| formula | space group | theory | remark | result |
|---|---|---|---|---|
| VNi₇La₁₆O₂₄F₁₆ | #2 | r2SCAN+U | the magnetic order is undecided | largest atom-resolved magnetic moment 2.20 μ_B; μ0M 0.07 T; energy change from FM to the most stable non-FM ordering -51 meV per magnetic atom |
| V₅O₉ | #2 | DFT-r2SCAN | - | largest atom-resolved magnetic moment 1.28 μ_B; μ0M 0.54 T; magnitude of the spin polarization at the Fermi level 100 %; energy change from FM to the most stable non-FM ordering 5 meV per magnetic atom |